First-principles data

When AlB$_{2}$N$_{3}$ (C2/m, No. 12) is calculated with r2SCAN+rVV10, the shortest distance from B to its first shell of neighbours is 1.410 Å and the longest distance from B to its first shell of neighbours is 1.515 Å.